Compound & Symmetry & System & Method & Energy relative to the P3m1 phase [meV atom⁻¹] \\
\hline
4H-SiC & P63mc & started as P63mc & SevenNet-l3i5+D3(BJ) (machine-learned potential) & 0.49 \\